compound  system  method  mean Born effective charge of O (perpendicular to c) [e]  mean Born effective charge of O (along c) [e]
wurtzite Zn0.67Mg0.33O with Ga on 4.17% of the cation sites and compensating vacancies on 2.08% of the cation sites  stress-free, one quasi-random Zn29Mg16Ga2O48 cell  r²SCAN+rVV10  -1.96  -2.01